formula & space group & system & functional & remark & result \\
\hline
beta-N$_{4}$Si$_{3}$ & P6$_{3}$/m, hexagonal & nearest-neighbor Ti$_\text{Si}$–C$_\text{Si}$ pair, charge -1, spin 1/2, about Cs symmetry, nucleus: Si with 4 N at 1.67 to 1.75 Å, 3.01 Å from the atom with the most spin, mean of 2 alike & HSE06 & - & atomic spin population (Voronoi partitioning) 0.005 electrons; integrated s spin density inside the atomic PAW sphere 0.002 electrons; site-projected net spin of p character (PAW sphere) 0.003 electrons \\
Au substituting for Ti in amorphous Ti$_{42}$C$_{17}$N$_{41}$ & - & site average & PBEsol on r2SCAN geometries & not checked against measurements; a learned potential made the glass; some hops differ from the host atom's; some hops don't start from their lowest state; only 2 sites gave a value; sites were chosen for an easy hop of the host's atom & energy gained on bringing a Ti vacancy from far away to a neighbouring site 0.03 eV \\